First-principles data

PBEsol gives ZnGeO3 (R3m) (on the lattice of ZnSiO3) a density of states within about 0.2 eV of the Fermi level of 0.132 states/eV per atom. rSCAN predicts that NiCu (Pmmn) (+1.5% biaxial strain in the (001) plane) has a density of states within about 0.2 eV of the Fermi level of 0.896 states/eV per atom, a mean Fermi velocity of 2.656 10⁵ m/s, a spin polarisation near the Fermi level of -58.45 % and a largest spin moment on one atom of 0.419 μB. PBE gives hcp Fe (-1.5% axial strain in the [11-20] direction) (remark: doubtful) a density of states within about 0.2 eV of the Fermi level of 1.270 states/eV per atom, a mean Fermi velocity of 3.621 10⁵ m/s, an energy relative to the unstrained cell of 3.599 meV/atom and a uniaxial stress, positive in tension of -7.512 GPa. LDA predicts that rocksalt VC has a density of states within about 0.2 eV of the Fermi level of 0.547 states/eV per atom and a mean Fermi velocity of 4.767 10⁵ m/s. r2SCAN+rVV10 predicts that VReSe4 (P-6m2) has a density of states within about 0.2 eV of the Fermi level of 0.556 states/eV per atom, a spin polarisation near the Fermi level of 13.67 % and a largest spin moment on one atom of 0.914 μB. rSCAN predicts that Ge1 Si1 Ti2 (Pmmm, orthorhombic) (+3% biaxial strain parallel to (001)) has a density of states within about 0.2 eV of the Fermi level of 0.514 states/eV per atom and a mean Fermi velocity of 4.706 10⁵ m/s. WC predicts that Cr1 Li1 Ru2 (Fm-3m, cubic) has a density of states within about 0.2 eV of the Fermi level of 0.818 states/eV per atom and a mean Fermi velocity of 3.462 10⁵ m/s. LDA predicts that Mo1 S4 Sn1 (P2/m, monoclinic) has a density of states within about 0.2 eV of the Fermi level of 0.415 states/eV per atom.